Calculations on the (110) surface plane of AlIrZrMg [F-43m, No. 216] (film 6.8 angstroms in thickness) with DFT-HSE06 yield a work function of 3.8 eV.